Task: estimate the ωB97M-V/SMD//B3LYP-D4 result for the aqueous cleavage of the Sn-O bond of Sn(CH3)(OH)2-OSn(OH)2CH3 (a cluster model of a tin-oxo resist) by HF2⁻ (3 further explicit waters, etchant at 1 mol/L, a path on which the metal first binds the new group) (remark: this method missed its lab check; includes the metal's uptake of water; the metal may hold too few waters; forms with a further bridge, which can be much lower, were left out).
Answer: G_rel of the reactant complex (RC) at 25 °C, with the infinitely separated reactants set to zero 13.7 kJ/mol, Gibbs free energy at 25 °C of intermediate Int1 (after the metal binds a new ligand other than water, before bond cleavage) referenced to the infinitely separated reactants -26.3 kJ/mol, Gibbs free energy of TS2 (Sn–F bond formation) relative to the separated reactants at 25 °C -5.3 kJ/mol, relative Gibbs energy ΔG of INT2 (bond uncleaved, incoming non-water group bound to the metal, 25 °C, separated reactants as zero) -52.4 kJ/mol, Gibbs free energy of TS3 (2 H transfers) relative to the separated reactants at 25 °C -21.7 kJ/mol and third-intermediate free energy relative to infinitely separated reactants (non-water ligand added to the metal, bond still intact, T = 25 °C) -53.7 kJ/mol

Task: estimate the ωB97M-V/SMD//B3LYP-D4 result for the aqueous cleavage of the Si-H bond of Si(SiH3)3-H (a cluster model of silicon) by F⁻ with NH4⁺ (3 further explicit waters, etchant at 1 mol/L, its parts already together, associative path) (remark: this method missed its lab check).
Answer: G_rel of the reactant complex (RC) at 25 °C, with the infinitely separated reactants set to zero 24.0 kJ/mol, relative Gibbs energy of TS1 (Si-F formation, 25 °C, separated reactants taken as zero) 70.8 kJ/mol, G(adduct intermediate) − G(separated reactants) at 25 °C 61.4 kJ/mol, ΔG(TS2, Si–H cleavage + H transfer) vs. separated reactants at 25 °C 100.5 kJ/mol and Gibbs free energy of the product complex relative to the separated reactants at 25 °C 6.3 kJ/mol

Q: What does LC-ωPBE-D3(BJ)/SMD//B3LYP-D4 give for the wet chemical oxidation of the In-N bond in InN (cluster model InCl2(H2O)-NH2) by aqueous Br2 (3 further explicit waters, etchant at 1 mol/L) (remark: this method missed its lab check; includes the metal's uptake of water; the metal may hold too few waters)?
A: The G_rel of the reactant complex (RC) at 25 °C, with the infinitely separated reactants set to zero is 17.8 kJ/mol and the Gibbs free energy of the product complex relative to the separated reactants at 25 °C is -26.6 kJ/mol.

Q: What does ωB97M-V/SMD//B3LYP-D4 give for the aqueous cleavage of the Si-N bond of Si(NHSiH3)3-NH2 (a cluster model of silicon nitride) by HF (3 further explicit waters, etchant at 1 mol/L, associative path) (remark: this method missed its lab check)?
A: The G_rel of the reactant complex (RC) at 25 °C, with the infinitely separated reactants set to zero is 2.5 kJ/mol, the relative Gibbs energy of TS1 (Si-F formation, 25 °C, separated reactants taken as zero) is 16.1 kJ/mol, the G(adduct intermediate) − G(separated reactants) at 25 °C is -44.1 kJ/mol, the Gibbs energy at 25 °C of the second transition state, where the silicon–nitrogen bond breaks, referenced to infinitely separated reactants is -23.0 kJ/mol and the Gibbs free energy of the product complex relative to the separated reactants at 25 °C is -49.0 kJ/mol.

Task: estimate the PBE0-D3(BJ)/SMD//B3LYP-D4 result for aqueous-phase scission of the germanium–silicon bond in GeH2(OH)-SiH3 (a molecular model for SiGe) by HF (3 further explicit waters, etchant at 1 mol/L, direct path with no adduct) (remark: this method missed its lab check).
Answer: G_rel of the reactant complex (RC) at 25 °C, with the infinitely separated reactants set to zero 12.0 kJ/mol, G(TS) − G(separated reactants) for Ge–F bond making, Ge–Si bond breaking and 4 H transfers at 25 °C 146.4 kJ/mol and Gibbs free energy of the product complex relative to the separated reactants at 25 °C -0.3 kJ/mol

Task: estimate the ωB97M-V/SMD//B3LYP-D4 result for the aqueous cleavage of the Y-O bond of Y(OH)2(H2O)-OSi(OH)3 (a cluster model of a silicate of Y) by OH⁻ (3 further explicit waters, etchant at 1 mol/L, hydrolysis) (remark: this method missed its lab check; includes the metal's uptake of water; the metal may hold too few waters; forms with a further bridge, which can be much lower, were left out).
Answer: G_rel of the reactant complex (RC) at 25 °C, with the infinitely separated reactants set to zero -59.6 kJ/mol, ΔG‡ (Y–O cleavage, 25 °C, vs. separated reactants) -22.4 kJ/mol and Gibbs free energy of the product complex relative to the separated reactants at 25 °C -23.9 kJ/mol

Task: estimate the DLPNO-CCSD(T)/CBS//B3LYP-D4 plus ωB97M-V/SMD solvation result for the reaction of Si(OH)3-OPO(OH)2 (phosphosilicate glass model cluster) with HF in water to break the Si–O bond (3 further explicit waters, etchant at 1 mol/L, associative path) (remark: this method missed its lab check).
Answer: G_rel of the reactant complex (RC) at 25 °C, with the infinitely separated reactants set to zero -0.3 kJ/mol, ΔG at 25 °C from the separated reactants to the first transition state (Si–F bond formation with hydrogen transfer) 36.3 kJ/mol, G(adduct intermediate) − G(separated reactants) at 25 °C -8.8 kJ/mol, Gibbs energy at 25 °C of the second transition state, where the silicon–oxygen bond breaks, referenced to infinitely separated reactants -2.6 kJ/mol and Gibbs free energy of the product complex relative to the separated reactants at 25 °C -26.4 kJ/mol

Q: What does ωB97M-V/SMD//B3LYP-D4 give for the O–O-preserving pathway for Ge–N cleavage by H2O2(aq) in a Ge(OH)3-NH2 cluster representing the oxidized surface of germanium nitride (3 further explicit waters, etchant at 1 mol/L, associative path) (remark: this method missed its lab check)?
A: The G_rel of the reactant complex (RC) at 25 °C, with the infinitely separated reactants set to zero is 13.8 kJ/mol, the Gibbs activation energy ΔG‡ of TS1 measured from the separate reactants (2 H transfers with formation of the Ge-O bond, 25 °C) is 51.9 kJ/mol, the ΔG for forming the first intermediate, an adduct, from the separate reactants at 25 °C is -12.4 kJ/mol, the Gibbs free energy of TS2 (Ge–O bond formation) relative to the separated reactants at 25 °C is 25.3 kJ/mol, the Gibbs free energy change from the separated reactants to the second intermediate, an adduct, at 25 °C is 14.9 kJ/mol and the Gibbs free energy of TS3 (3 H transfers) relative to the separated reactants at 25 °C is 37.2 kJ/mol.

Task: estimate the r2SCAN-D4/SMD//B3LYP-D4 result for the aqueous cleavage of the Ge-Ge bond of GeH(GeH3)2-GeH3 (a cluster model of germanium) by OH⁻ (3 further explicit waters, etchant at 1 mol/L, direct path with no adduct) (remark: this method missed its lab check).
Answer: G_rel of the reactant complex (RC) at 25 °C, with the infinitely separated reactants set to zero 29.0 kJ/mol, relative free energy of the post-cleavage intermediate carrying a new group on its center (25 °C, sum of isolated reactants set to zero) 89.3 kJ/mol, ΔG of TS2 vs. separated reactants (H transfer, 25 °C) 99.8 kJ/mol and Gibbs free energy of the product complex relative to the separated reactants at 25 °C 40.5 kJ/mol

Q: What does ωB97M-V/SMD//B3LYP-D4 give for the aqueous cleavage of the Si-Si bond of SiH3-SiH3 (a cluster model of silicon) by acid hydrolysis with H3O⁺ (3 further explicit waters, etchant at 1 mol/L, direct path with no adduct) (remark: this method missed its lab check; probably too high, as the hydronium must stay beside the bond)?
A: The G_rel of the reactant complex (RC) at 25 °C, with the infinitely separated reactants set to zero is 33.0 kJ/mol, the Gibbs energy at 25 °C of the activated complex (forming Si···O, breaking Si···Si, transfer of 2 H) minus that of the isolated reactants is 172.5 kJ/mol and the Gibbs free energy of the product complex relative to the separated reactants at 25 °C is -32.0 kJ/mol.

Q: What does r2SCAN-D4/SMD//B3LYP-D4 give for the aqueous oxidation of the Si-H bond of Si(SiH3)3-H (a cluster model of silicon) by H2O2 with HF (3 further explicit waters, etchant at 1 mol/L, its parts already together, one-step oxidation) (remark: this method missed its lab check)?
A: The G_rel of the reactant complex (RC) at 25 °C, with the infinitely separated reactants set to zero is 25.2 kJ/mol, the Gibbs free energy of activation relative to the separated reactants at 25 °C (Si–O and H–O forming, Si–H and O–O breaking, 4 H transferred) is 91.9 kJ/mol and the Gibbs free energy of the product complex relative to the separated reactants at 25 °C is -381.9 kJ/mol.

Q: What does PBE0-D3(BJ)/SMD//B3LYP-D4 give for the aqueous oxidation of the Si-C bond of Si(OH)3-CH2SiH3 (a cluster model of SiC or SiCO) by HO2⁻ (3 further explicit waters, etchant at 1 mol/L, multistep oxidation) (remark: this method missed its lab check)?
A: The G_rel of the reactant complex (RC) at 25 °C, with the infinitely separated reactants set to zero is -15.6 kJ/mol, the relative Gibbs energy of TS1 (Si-O formation, 25 °C, separated reactants taken as zero) is 36.3 kJ/mol, the G(adduct intermediate) − G(separated reactants) at 25 °C is 25.3 kJ/mol, the Gibbs energy of the second transition state relative to the separated reactants (C-O forms, Si-C breaks, O-O breaks and H transfer, 25 °C) is 98.9 kJ/mol and the Gibbs free energy of the product complex relative to the separated reactants at 25 °C is -307.3 kJ/mol.

Q: What does ωB97M-V/SMD//B3LYP-D4 give for the aqueous cleavage of the Al-N bond of Al(OH)2(H2O)-NHAl(OH)2(H2O) (a cluster model of AlN) by NH3 (3 further explicit waters, etchant at 1 mol/L, a path on which the metal first binds the new group) (remark: this method missed its lab check; includes the metal's uptake of water; the metal may hold too few waters; forms with a further bridge, which can be much lower, were left out)?
A: The G_rel of the reactant complex (RC) at 25 °C, with the infinitely separated reactants set to zero is -21.2 kJ/mol, the relative Gibbs energy of TS1 (Al-N formation, 25 °C, separated reactants taken as zero) is 18.9 kJ/mol, the intermediate free energy referenced to the free reactants (bond not yet broken, entering group other than water bonded to the metal, 25 °C) is -6.2 kJ/mol, the Gibbs energy at 25 °C of the second transition state, where the aluminum–nitrogen bond breaks, referenced to infinitely separated reactants is 44.8 kJ/mol and the Gibbs free energy of the product complex relative to the separated reactants at 25 °C is -33.9 kJ/mol.

Q: What does PBE0-D3(BJ)/SMD//B3LYP-D4 give for the aqueous cleavage of the Si-C bond of Si(CH3)3-CH3 (a cluster model of a low-k organosilicate) by acid hydrolysis with H3O⁺ (3 further explicit waters, etchant at 1 mol/L, dissociative path) (remark: this method missed its lab check; probably too high, as the hydronium must stay beside the bond)?
A: The G_rel of the reactant complex (RC) at 25 °C, with the infinitely separated reactants set to zero is 29.8 kJ/mol, the Gibbs energy of the first transition state relative to the separated reactants (Si-C breaks and H transfer, 25 °C) is 149.9 kJ/mol, the free-energy change at 25 °C from the separated reactants to the intermediate with the bond broken and the site left vacant is 133.0 kJ/mol, the G_rel of the second TS (H transfer and Si–O bond formation, 25 °C, zero at the isolated reactants) is 142.4 kJ/mol and the Gibbs free energy of the product complex relative to the separated reactants at 25 °C is -52.1 kJ/mol.

Q: What does ωB97M-V/SMD//B3LYP-D4 give for the hydrolytic cleavage of the Si-O bond in aqueous Si(CH3)3-OSiH3 (a cluster representing a low-k OSG dielectric) (3 further explicit waters, in pure water, direct path with no adduct) (remark: this method missed its lab check)?
A: The G_rel of the reactant complex (RC) at 25 °C, with the infinitely separated reactants set to zero is 22.3 kJ/mol, the ΔG_TS vs. isolated reactants (Si–O formation + Si–O scission + 4 H transfers, T = 25 °C) is 148.7 kJ/mol and the Gibbs free energy of the product complex relative to the separated reactants at 25 °C is 32.0 kJ/mol.

Q: What does ωB97M-V/C-PCM//B3LYP-D4 give for aqueous-phase scission of the silicon–oxygen bond in Si(OH)3-OSiH3 (a molecular model for SiO2) by HF (no further explicit waters, etchant at 1 mol/L, associative path) (remark: this method missed its lab check)?
A: The G_rel of the reactant complex (RC) at 25 °C, with the infinitely separated reactants set to zero is 7.4 kJ/mol, the ΔG at 25 °C from the separated reactants to the first transition state (Si–F bond formation with hydrogen transfer) is 101.2 kJ/mol, the G(adduct intermediate) − G(separated reactants) at 25 °C is 9.9 kJ/mol, the ΔG(separated reactants → TS2) for Si–O bond cleavage with transfer of hydrogen at 25 °C is 95.4 kJ/mol and the Gibbs free energy of the product complex relative to the separated reactants at 25 °C is -3.5 kJ/mol.

Task: estimate the r2SCAN-D4/SMD//B3LYP-D4 result for the rupture of the Si–O bond in the Si(OH)2-O moiety of the Si(OH)2O(SiH2O) ring (a cluster mimicking strained SiO2) by HF in aqueous medium (3 further explicit waters, etchant at 1 mol/L, associative path) (remark: this method missed its lab check).
Answer: G_rel of the reactant complex (RC) at 25 °C, with the infinitely separated reactants set to zero 12.7 kJ/mol, relative Gibbs energy of TS1 (Si-F formation, 25 °C, separated reactants taken as zero) 23.8 kJ/mol, G(adduct intermediate) − G(separated reactants) at 25 °C -26.3 kJ/mol and Gibbs free energy of the product complex relative to the separated reactants at 25 °C -106.2 kJ/mol

Task: estimate the r2SCAN-D4/SMD//B3LYP-D4 result for the aqueous cleavage of the Si-N bond of Si(OH)3-NH2 (a cluster model of silicon nitride) by H3PO4 (3 further explicit waters, etchant at 1 mol/L, associative path) (remark: this method missed its lab check).
Answer: G_rel of the reactant complex (RC) at 25 °C, with the infinitely separated reactants set to zero -15.0 kJ/mol, relative Gibbs energy of TS1 (Si-O formation, 25 °C, separated reactants taken as zero) -9.3 kJ/mol, G(adduct intermediate) − G(separated reactants) at 25 °C -39.1 kJ/mol, Gibbs energy at 25 °C of the second transition state, where the silicon–nitrogen bond breaks, referenced to infinitely separated reactants -13.6 kJ/mol and Gibbs free energy of the product complex relative to the separated reactants at 25 °C -80.4 kJ/mol

Q: What does r2SCAN-D4/SMD//B3LYP-D4 give for hydrolytic cleavage of the tantalum–oxygen bond of the Ta2O5 model compound TaO(OH)2-OTaO(OH)2 by H3O⁺ in aqueous acid (6 further explicit waters, etchant at 1 mol/L, hydrolysis) (remark: this method missed its lab check; includes the metal's uptake of water; the metal may hold too few waters; forms with a further bridge, which can be much lower, were left out)?
A: The G_rel of the reactant complex (RC) at 25 °C, with the infinitely separated reactants set to zero is -107.0 kJ/mol, the ΔG‡ (Ta–O cleavage, 25 °C, vs. separated reactants) is -14.9 kJ/mol and the Gibbs free energy of the product complex relative to the separated reactants at 25 °C is -61.0 kJ/mol.

Task: estimate the LC-ωPBE-D3(BJ)/SMD//B3LYP-D4 result for the aqueous cleavage of the Si-O bond of Si(OH)2-O in the ring Si(OH)2O(Si(OH)2O)3 (a cluster model of SiO2) by OH⁻ (3 further explicit waters, etchant at 1 mol/L, associative path) (remark: this method missed its lab check).
Answer: G_rel of the reactant complex (RC) at 25 °C, with the infinitely separated reactants set to zero -46.8 kJ/mol, ΔG at 25 °C from the separated reactants to the first transition state (Si–O bond formation with hydrogen transfer) -1.7 kJ/mol, G(adduct intermediate) − G(separated reactants) at 25 °C -7.5 kJ/mol, Gibbs energy at 25 °C of the second transition state, where the silicon–oxygen bond breaks, referenced to infinitely separated reactants 9.6 kJ/mol and Gibbs free energy of the product complex relative to the separated reactants at 25 °C -32.0 kJ/mol

Task: estimate the r2SCAN-D4/SMD//B3LYP-D4 result for the hydrolysis of the Si-Si bond in SiH2(OH)-SiH2F (a cluster model of silicon) in aqueous solution (3 further explicit waters, in pure water, associative path) (remark: this method missed its lab check).
Answer: G_rel of the reactant complex (RC) at 25 °C, with the infinitely separated reactants set to zero 11.4 kJ/mol, Gibbs activation energy ΔG‡ of TS1 measured from the separate reactants (2 H transfers with formation of the Si-O bond, 25 °C) 58.4 kJ/mol, G(adduct intermediate) − G(separated reactants) at 25 °C 52.5 kJ/mol, ΔG(25 °C) for separated reactants → TS2 (2 H transfers accompanying Si–Si cleavage) 98.3 kJ/mol and Gibbs free energy of the product complex relative to the separated reactants at 25 °C -99.9 kJ/mol

Task: estimate the LC-ωPBE-D3(BJ)/SMD//B3LYP-D4 result for hydrolysis of the Si–Ge bond in the SiGe cluster model SiH3-GeH3 by H2O in aqueous solution (3 further explicit waters, in pure water, direct path with no adduct) (remark: this method missed its lab check).
Answer: G_rel of the reactant complex (RC) at 25 °C, with the infinitely separated reactants set to zero 20.5 kJ/mol, Gibbs energy of the first transition state relative to the separated reactants (Si-O forms, Si-Ge breaks and 2 H transfers, 25 °C) 117.9 kJ/mol, relative free energy of the post-cleavage intermediate carrying a new group on its center (25 °C, sum of isolated reactants set to zero) 111.6 kJ/mol and Gibbs free energy of the product complex relative to the separated reactants at 25 °C -36.2 kJ/mol

Task: estimate the PBE0-D3(BJ)/SMD//B3LYP-D4 result for the [GeF4-F]⁻ + OH⁻ reaction (Ge–F bond cleavage, aqueous) (3 further explicit waters, etchant at 1 mol/L, associative path) (remark: this method missed its lab check; continuum solvation is poor at so high a charge).
Answer: G_rel of the reactant complex (RC) at 25 °C, with the infinitely separated reactants set to zero 38.3 kJ/mol, ΔG at 25 °C from the separated reactants to the first transition state (Ge–O bond formation with hydrogen transfer) 45.7 kJ/mol, G(adduct intermediate) − G(separated reactants) at 25 °C -64.6 kJ/mol, Gibbs energy at 25 °C of the second transition state, where the germanium–fluorine bond breaks, referenced to infinitely separated reactants -6.2 kJ/mol and Gibbs free energy of the product complex relative to the separated reactants at 25 °C -45.3 kJ/mol

Task: estimate the LC-ωPBE-D3(BJ)/SMD//B3LYP-D4 result for the aqueous cleavage of the Si-Si bond of SiH2(OH)-SiH2SiH3 (a cluster model of silicon) by water (3 further explicit waters, in pure water, direct path with no adduct) (remark: this method missed its lab check).
Answer: G_rel of the reactant complex (RC) at 25 °C, with the infinitely separated reactants set to zero 14.1 kJ/mol, free energy of the first transition state (Si–O bond formation, Si–Si bond breaking and hydrogen transfer) with respect to the isolated reactants at 25 °C 109.4 kJ/mol, relative free energy of the post-cleavage intermediate carrying a new group on its center (25 °C, sum of isolated reactants set to zero) 83.0 kJ/mol, ΔG(separated reactants → TS2) at 25 °C with 2 H transfers in TS2 86.3 kJ/mol and Gibbs free energy of the product complex relative to the separated reactants at 25 °C -74.0 kJ/mol